compound  symmetry  case  method  remark  CBM effective mass [m_0]
GeSn₄SiN₈  Pm  -  DFT (r2SCAN)  -  0.19
Sc2TiSiO7  Cm  -  DFT-PBE  doubtful  3.29
ZrHfGeSi₃N₈  Pm  -  DFT-PBEsol  -  1.02
3R-moly disulfide  R3m  2D sheet, 1-layer  non-SCC DFTB+LJ (tight binding)  -  0.61
NbLi₃Te₂S₂  Cmm2  -  TPSS  -  1.57
Hf2TiSnS8  Cm  sheet, 2 layers  PBE+D3(BJ)  -  0.35
SnSi₅  Imm2  -  GLLB-SC  doubtful  0.27
Ga₂TeSe  P6₃mc  2D sheet, layer count 2  GLLB-SC  -  0.17